First-principles data

## Cu diffusion along the Σ11 (113)[1-10] symmetric tilt grain boundary in fcc Ir
PBEsol results
remark: the same calculation in r2SCAN missed its lab check
E$_{m}$ of the Cu–vacancy complex on Ir sites, ∥ [1$\bar{1}$0]: 1.36 eV
E$_{m}$ of the Cu–vacancy complex on Ir sites, ∥ [33$\bar{2}$]: 2.44 eV

## amorphous mixed oxide of indium, gallium and zinc in the atomic proportions 4:1:1, O atom (neighbours Zn at 1.91 Å (which has 4 O), In at 2.07 Å (5 O), In at 2.15 Å (4 O); 3.46 Å from the defect) at an O vacancy (charge 0; the missing O was bonded to 3 In and 1 Zn; nearest metals In at 1.9 Å, In at 2.2 Å, Zn at 2.5 Å, In at 2.6 Å and Ga at 3.2 Å)
LAK with a full core hole on r²SCAN geometries results
remark: such values missed their lab check; a learned potential made the glass
defect-induced shift of the same atom's O K-edge onset: -0.80 eV
O K-edge absorption centroid shift relative to the same atom without the defect: 0.29 eV

## Ta$_{2}$C [P$\bar{3}$m1, no. 164], vacancy-mediated migration of gold, Ta-site substitutional–vacancy pair, vacancy also on the Ta site
RPBE on r²SCAN geometries results
remark: the same calculation in r2SCAN missed its lab check
E$_{a}$ for diffusion at constant c$_{v}$: 2.08 eV

## gaseous Ni(C2H5)Cl2I
PW6B95-D3(BJ)//ωB97X-D3(BJ) results
remark: spin-contaminated; a ground state's spin is unsure; a species has a lower, rearranged form
singlet–triplet energy difference (singlet minus triplet): 1.2 kJ/mol